According to r2SCAN meta-GGA, TiV3O8 in Immm has a density of states within about 0.4 eV of the Fermi level of 0.442 states/eV per atom, a spin polarisation near the Fermi level of 99.79 % and a largest spin moment on one atom of 0.879 μB. According to revPBE, a slab cut parallel to the (100) plane of SiTi (thickness ≈ 11 Å) (remark: doubtful) has a density of states within about 0.2 eV of the Fermi level of 0.633 states/eV per atom. According to DFT (PBE), substitutional vanadium on the Ti site in pre-perovskite O3PbTi in I4/m (25% V doping) (remark: doubtful) has a largest spin moment on one atom of 0.664 μB. According to HSE06@PBE, AlBN2 in Cm has a theoretical smallest direct gap of 4.083 eV. At the DFT-LDA level, a neutral Se-site vacancy (V_Se) (next to 4 Zn) in ordered Cd0.5Zn0.5S0.5Se0.5 in P3m1 (relative to the pure elements, supercell of 36 atoms) (remark: doubtful: it includes the strain energy of another functional's geometry) shows a formation energy of 3.9 eV. According to SCAN, AlIn2N7Sc4 in Imm2 (remark: doubtful: it includes the strain energy of another functional's geometry) has a formation energy of -1.4 eV per atom. At the DFT (PBEsol) level, Zn substituting for Al (site 1 of 3) in InAl3N4 in P3m1 (1 in 12) shows a theoretical widest gap near the Fermi level of 1.448 eV and a theoretical gap between filled and empty levels of 0.000 eV. At the rev-vdW-DF2 level, a neutral Cu interstitial (Cu_i) in ordered PbS0.5Se0.5 in P4/nmm (32 atoms per supercell) shows a largest shift of a host atom of 0.249 Å. According to DFT (PBEsol), substitutional Ni on the Co site (Ni_Co) (site 4 of 4) in ordered CoGe0.125Si0.875 in R3 (site fraction 1/16) has a substitution energy of 0.2 eV. At the r2SCAN meta-GGA level, a (0 1 0) slab of Mg2S3Sn in Immm (5.5 Å thin film) shows an electron affinity of 2.7 eV. At the DFT (PBEsol) level, a (0 0 1) slab of AuBi2PdSn6 in P2 (17.6 Å thin film) (remark: doubtful) shows a density of states within about 0.2 eV of the Fermi level of 0.445 states/eV per atom. According to MACE-MPA-0+D3(BJ) (machine-learned potential), a (1 0 0) slab of Ga2NP in Pmn21 (3.5 Å thin film) has a surface energy of 0.7 J/m². At the MACE-MPA-0 (machine-learned potential) level, substitutional Mn on the Li site (Mn_Li) in Al2LiPd in Fm-3m (site fraction 1/8) shows a substitution energy of 0.3 eV. At the PBE0@PBE level, a (11-20) slab of ordered Mg0.5Zn0.5O in R3m (8.1 Å thin film) shows an ionization energy of 7.4 eV. According to HSE06 hybrid DFT, a (1 1 0) slab of chalcopyrite-type CuN2P (9.3 Å thin film) has a theoretical band gap of 3.0 eV. At the DFT (PBEsol) level, a (1 0 0) slab of HgMg2SeTe2 in Imm2 (4.5 Å thin film) shows a surface energy of 0.3 J/m².